DFT results

Formula; Theory; Remark; Result
amorphous Sb16Se84; r2SCAN+D3; "a learned potential made the glass; the network and its density may be an artifact of the potential"; per-atom formation energy -0.014 eV/atom
non-crystalline As0.13Te0.15Se0.72; r2SCAN+rVV10; -; energy of formation ΔEf 0.044 eV/atom